Calculated properties

Crystal & System & Functional & Remark & Result & observed \\
\hline
cyclo[C(O)CCHCH2CCHCHCH2]* + * → cyclo[CCCH2CHCHCCH2CH]* + O* over Rh(211) & - & r2SCAN+rVV10//rev-vdW-DF2 & the same calculation in rev-vdW-DF2 missed its lab check; the slab's lower magnetic state isn't used & reaction barrier measured from the adsorbed reactant 0.83 eV & - \\
H-terminated Si(111) (one H per top Si atom) with 2.6 H per nm² replaced by Br & 1.15 nm² surface cell & r2SCAN+rVV10 & this method missed its lab check on level shifts & VBM position of the slab on the absolute vacuum scale -5.43 eV; lowest empty electronic level of the slab, measured from vacuum -4.14 eV & - \\
ZrMo2 Laves phase & - & r2SCAN & - & lattice constant a 7.5942 angstrom & a = 7.581 Å (MgCu2 type) \\
the reaction SiHF* → SiH* + F* on Si/Ti-terminated C54-TiSi2(131) (axes a < b < c) & - & harmonic transition-state theory on RPBE//rev-vdW-DF2 & the saddle is mainly another motion than the bond's breaking & log₁₀ of the forward rate constant kf (s⁻¹) at 200 °C 10.2; log₁₀ of the forward rate constant kf (s⁻¹) at 300 °C 10.6; log₁₀ of the forward rate constant kf (s⁻¹) at 400 °C 10.9; log10 of the reverse rate constant in s⁻¹ at 300 °C, per site at unit coverages 4.5 & - \\
gas-phase reaction Ge2H6 → GeH(GeH3) + H2 & - & CCSD(T)//PBE0-D3(BJ) & not checked against measurements & 298 K reaction enthalpy 157.0 kJ/mol & - \\
gaseous AsI2 & name: arsenic diiodide & binary-encounter-Bethe (BEB) theory on Hartree-Fock orbitals with an ωB97M-V threshold & not checked against measurements & total cross section for ionization by electron impact at 70 eV 14.1 Å²; total cross section for ionization by electron impact at 100 eV 12.7 Å²; total cross section for ionization by electron impact at 200 eV 9.14 Å²; total cross section for ionization by electron impact at 500 eV 4.96 Å²; total cross section for ionization by electron impact at 1000 eV 2.91 Å² & - \\
organosilicate glass (SiCOH) with CH3/Si = 1/3 (Si30C10O55H30 model) & one NH3 molecule, at the minimum-energy site of one simulation cell, centre 2.28 Å from the closest atom of the guest-free glass, closest contact N···Si = 2.06 Å & rev-vdW-DF2 on r2SCAN+rVV10 geometries & not checked against measurements; the glass is a bond-switching model & incorporation energy E_inc (free-gas reference, negative means bound) -0.52 eV & - \\
gas-phase dissociative electron attachment e⁻ + Nb(NtBu)F → NbF⁻ + NtBu & - & ωB97M-V//ωB97X-D3(BJ) & not checked against measurements; a ground state's spin is unsure & thermochemical threshold Eth(0 K) 4.29 eV & - \\
bare molybdenum(110) & H2 adsorbed on a full inhibitor layer of benzaldehyde (bound by benzaldehyde → C7H5O* + ½ H2; 2.0 per nm²), 1.54 nm² supercell & RPBE//r2SCAN+rVV10 & r2SCAN+rVV10 missed its lab check on layers' densities and losses & molecular adsorption energy (negative if bound) 0.11 eV & - \\
the gas-phase dissociative electron attachment e⁻ + AlHCl → AlH + Cl⁻ & - & B2GP-PLYP-D3(BJ)//ωB97X-D3(BJ) & not checked against measurements & thermochemical threshold Eth(0 K) 0.15 eV & - \\
hexagonal La2O3 & Zr(La), N↑ − N↓ equivalent to 1 μB at q = 0 and 0 μB at q = -1 & DD-r2SCAN & such values missed their lab check & E(q = 0, Req of q = -1) − E(q = 0, Req of q = 0) 0.87 eV; Huang-Rhys parameter for charge state 0, from the relaxed geometry of charge state -1 27; effective phonon energy at charge 0, 0/-1 configuration coordinate 26 meV; E(q = -1, Req of q = 0) − E(q = -1, Req of q = -1) 0.75 eV; Huang-Rhys parameter for charge state -1, from the relaxed geometry of charge state 0 22; effective phonon energy at charge -1, 0/-1 configuration coordinate 26 meV & - \\
aqueous [RuO2F(OH)(H2O)] & trigonal bipyramidal, triplet & ωB97M-V/SMD//B3LYP-D4 with no outer waters & - & intrinsic atomic orbital (IAO) charge of the Ru atom 1.85 e; fluorine ligand partial charge from intrinsic atomic orbital analysis -0.62 e; mean intrinsic atomic orbital (IAO) charge per oxo group -0.53 e; aqua ligand charge (IAO) 0.22 e; net charge of the coordinated OH group in the intrinsic atomic orbital basis -0.38 e; partial charge on the most positive H atom from intrinsic atomic orbital analysis 0.454 e & - \\
pristine NiAl(110) & O atom (bonded to C; O-C 1.14 Å; one of 2 alike) of intact adsorbed Ni(CO)4, coverage 1.08 × 10¹⁴ cm⁻² & r2SCAN+rVV10 & partly dissociated, with a bond stretched by over 18%; at best metastable, as a reacted form is lower & vertical offset Δz from the highest non-H atom of the pre-adsorption surface 3.7 angstrom & - \\
hydroxylated anatase TiO2(001), with 4.7 terminal OH per nm² & Cl atom (in Cl3Ti; bonded to Ti; one of 2 alike) of the adsorbed product of the step O-H* + TiCl4 → O-TiCl3* + HCl, coverage 0.78 per nm² & PBEsol ΔSCF on r2SCAN+rVV10 geometries & its lab check passed, but had no case like this; the real surface's full reconstruction is left out; the product may have lower forms & Cl 2p3/2 core ionization energy (relative to the vacuum level of the surface with no adsorbate, calibrated using one experimental peak) 203.95 eV & - \\
amorphous silicon oxyfluoride (SiOF) whose F atomic fraction is 7% (represented by Si36F8O68) & reaction Si-F + HCl → Si-Cl + HF of one molecule with one Si-F bond, single representative bond, r = 1.58 Å, attacked Si: r(Si-F) = 1.58 Å, r(Si-O) = 1.60/1.60/1.63 Å, leaving F: bound to 1 Si & r2SCAN on r2SCAN+rVV10 geometries & the same calculation in r2SCAN+rVV10 missed its lab check on reaction energies; the glass is a bond-switching model & ΔE_rxn (vs. free molecule + empty glass, by-product removed to the gas phase, negative = favourable) 0.72 eV & - \\
As–Ru pair (neutral atoms, isolated) & lowest electronic state found, relative to the separated-atom limit & scalar-relativistic r2SCAN & not checked against measurements & interatomic potential energy U(r) at r = 0.3 Å 9078.0 eV; interatomic potential energy U(r) at r = 0.35 Å 6058.2 eV; interatomic potential energy U(r) at r = 0.4 Å 4219.6 eV; interatomic potential energy U(r) at r = 0.45 Å 3057.7 eV; interatomic potential energy U(r) at r = 0.5 Å 2194.9 eV; interatomic potential energy U(r) at r = 0.6 Å 1160.5 eV & - \\
N-transfer step from adsorbed N2O to the Ni(111) surface, N2O* → NO* + N* & - & r2SCAN+rVV10//rev-vdW-DF2 & the same calculation in rev-vdW-DF2 missed its lab check & reaction barrier measured from the adsorbed reactant 0.63 eV; transition-state energy relative to the gas-phase reactant -0.33 eV & - \\
single Cu adatom at a close-packed step of Al(100) & - & PBEsol & the same calculation in r2SCAN+rVV10 missed its lab check on barriers & upper-terrace diffusion barrier (hopping) 1.021 eV; hopping activation energy along the base of the step 0.626 eV; step-descent barrier by hopping, from the upper step edge 1.171 eV; Ehrlich-Schwoebel (ES) barrier, hopping mechanism, as descent saddle minus terrace saddle 0.140 eV; step-descent barrier by exchange, from the upper step edge 0.569 eV; ES barrier for descent by exchange, E_saddle(step) − E_saddle(terrace) -0.463 eV & - \\
gas-phase dissociation MoO2(NEt2) → MoO2 + NEt2 & - & ωB97M-V//ωB97X-D3(BJ) & not checked against measurements & BDE at 0 K 3.82 eV & - \\
gas-phase reaction Al(N(CH3)2)2Br → Al(N(CH3)2)(CH3N)Br + CH3 & - & ωB97M-V//PBE0-D3(BJ) & not checked against measurements & ΔHr(T = 298 K) 363.6 kJ/mol & - \\
As_2O≡Ga• centre near the interface of Al2O3 on cation-terminated In0.5Ga0.5As(001) & 0.5 Å into the In0.5Ga0.5As from interface 2, the lower cation-terminated (001) face of In0.5Ga0.5As against Al2O3, total charge 0, reaction: Ga• + H2O → Ga-OH + H & HISS & one path at one site in one model; the released atom ends up bonded, not free; not checked against measurements & energy of the transition state with respect to the neutral dangling bond plus free H2O 0.65 eV & - \\
gaseous MoCp(CO)3⁺ & singlet, cation of: tricarbonyl(cyclopentadienyl)molybdenum & r2SCAN-D4//ωB97X-D3(BJ) & - & E(triplet) − E(singlet) 0.18 eV & - \\
monoclinic HfO2 & Vac(O), charge -1, spin 1/2, on the O site with 4 Hf at a mean 2.20 Å, about C1 symmetry, nucleus: Hf with 7 O at 2.04 to 2.26 Å, 5.75 Å from the atom with the most spin & DD-PBE0 on HSE06 geometries & - & net spin within the atom's Voronoi cell 0.013 electrons & - \\
thermal ALD of Ni2Si on Ni-terminated δ-Ni2Si(100) (axes b < a < c) from Ni(iPr-dad)2, then SiH4, then H2 & doses: 10 Pa for 2 s then 100 Pa for 10 s then 100 Pa for 10 s, with 5 s purges, iPr-dad: 1,4-diisopropyl-1,4-diazabutadiene & a mean-field microkinetic model on r2SCAN+rVV10//rev-vdW-DF2 (worse than guessing on published processes) & this model missed its lab check; growth from the precursor alone may be false; the model has no sink for the precursor's carbon, so any that stays limits growth; saturation is unsure, as dense layers rebuild the surface; self-limited growth, off the film's composition, with solid Si3N4 favoured & net growth per cycle of nickel at a deposition temperature of 200 °C 0.23 atoms/nm²; net growth per cycle of silicon at a deposition temperature of 200 °C 0.46 atoms/nm² & - \\